First-principles data

Compound, Space group, Case, Functional, Remark, Result
Ga2TeSe, "P-6m2, hexagonal", +1.6% uniaxial strain parallel to [1-100], SevenNet-0+D3(BJ) (machine-learned potential), -, elastic strain energy 1.034 meV/atom; stress along the uniaxial loading direction (positive for tension) 0.769 GPa
Nb2TiVO8, Cm, "+1.5% uniaxial strain along [001], other dimensions held", CHGNet 0.3.0 (machine-learned potential), -, elastic strain energy 1.556 meV/atom; stress along the uniaxial loading direction (positive for tension) 2.376 GPa
InGaAl2P4, "R3m, rhombohedral", +1.5% uniaxial strain parallel to [0001], GFN1-xTB (tight binding), -, elastic strain energy 1.812 meV/atom; stress along the uniaxial loading direction (positive for tension) 1.698 GPa
In2Ga2Sb3P, R3m, -1% biaxial strain in the (0001) plane, PBE+D3, -, elastic strain energy 1.845 meV/atom; average in-plane stress (tensile positive) -0.927 GPa
SnSi3O8, "C2/m, monoclinic", +1% equibiaxial strain in (100), SevenNet-0 (machine-learned potential), -, elastic strain energy 2.699 meV/atom; average in-plane stress (tensile positive) 4.781 GPa
Zn2AsBr, "R3m, rhombohedral", +2.25% uniaxial strain parallel to [11-20], PET-OMAD-S (machine-learned potential), -, elastic strain energy 2.560 meV/atom; stress along the uniaxial loading direction (positive for tension) 1.405 GPa
zirconium tetrachloride (ZrCl4), "P2/c, monoclinic", -1% uniaxial strain parallel to [100], PBE+D3(BJ), -, elastic strain energy 0.199 meV/atom; stress along the uniaxial loading direction (positive for tension) -0.143 GPa
Co11Pd3, "P3m1, trigonal", +2.4% equibiaxial strain in (0001), PBEsol, doubtful, elastic strain energy 17.55 meV/atom
Ta6CN2, "P312, trigonal", +1.6% biaxial (10-10) strain at constant perpendicular cell length, PET-OMAD-S (machine-learned potential), -, elastic strain energy 12.66 meV/atom; average in-plane stress (tensile positive) 9.148 GPa
Cs2Ge2Cl3Br3, Cm, +2.25% shear strain between [001] and [010], PET-OMAD-S (machine-learned potential), -, elastic strain energy 0.273 meV/atom; tangential stress 0.128 GPa
HfTiIr2Si4, "Pm, monoclinic", -3% uniaxial strain parallel to [010], PET-MAD-S 1.6 (machine-learned potential), -, elastic strain energy 2.841 meV/atom; stress along the uniaxial loading direction (positive for tension) -2.057 GPa
ZIS (ZnIn2S4), "Fd-3m, cubic", -1.6% uniaxial strain parallel to [111], PET-OMAD-S (machine-learned potential), -, elastic strain energy 1.847 meV/atom; stress along the uniaxial loading direction (positive for tension) -1.726 GPa
FeCu3, "P4/mmm, tetragonal", +2.4% equibiaxial strain in (001), PET-OMat-S (machine-learned potential), doubtful, elastic strain energy 2.827 meV/atom; average in-plane stress (tensile positive) 1.327 GPa
Ba3TaTi2O9, "P4/mmm, tetragonal", -1% equibiaxial strain in (001), MACE-MPA-0 (machine-learned potential), -, elastic strain energy 2.606 meV/atom; average in-plane stress (tensile positive) -3.114 GPa
MgCd2Zn3Se6, "P31m, trigonal", +2.4% uniaxial strain parallel to [1-100], PBE+U, doubtful: it includes the strain energy of another functional's geometry, elastic strain energy -2.656 meV/atom
CdHgTe2, "P3m1, trigonal", +1% equibiaxial strain in (0001), PBEsol, -, elastic strain energy 1.421 meV/atom; average in-plane stress (tensile positive) 0.721 GPa
cubic ruthenium tetroxide, -, +1.2% equibiaxial strain in (111), rev-vdW-DF2, -, elastic strain energy -0.065 meV/atom; average in-plane stress (tensile positive) 0.277 GPa
Rb2AgInCl6 double perovskite, -, -1% equibiaxial strain in (001), PET-OMat-S+D3(BJ) (machine-learned potential), -, elastic strain energy 1.000 meV/atom; average in-plane stress (tensile positive) -0.593 GPa
ScIn2AlO6, "R3, rhombohedral", -1.2% equibiaxial strain in (0001), PBEsol, -, elastic strain energy 4.057 meV/atom; average in-plane stress (tensile positive) -4.665 GPa
HfSSe, "P3m1, trigonal", +2% equibiaxial strain in (0001), PBE+D3(BJ), -, elastic strain energy 8.270 meV/atom; average in-plane stress (tensile positive) 2.876 GPa
W3S5Se, -, "ultrathin sheet, ε_xx = +2.25%, other strain components zero, x ∥ shortest lattice vector", PET-OMAD-S (machine-learned potential), -, elastic strain energy 5.903 meV/atom; uniaxial stress (tension positive) 2.933 N/m
PtCu3Al8, "C222, orthorhombic", -1.5% equibiaxial strain in (001), EAM (force field), -, elastic strain energy 1.425 meV/atom; average in-plane stress (tensile positive) -0.995 GPa
CoAuSn8, "C222, orthorhombic", -1% uniaxial strain parallel to [100], SevenNet-0 (machine-learned potential), -, elastic strain energy 0.234 meV/atom; stress along the uniaxial loading direction (positive for tension) -0.307 GPa
SnBi4Te7, "P-3m1, trigonal", +3.6% biaxial (0001) strain at constant perpendicular cell length, GFN1-xTB (tight binding), -, elastic strain energy 26.92 meV/atom; average in-plane stress (tensile positive) 3.476 GPa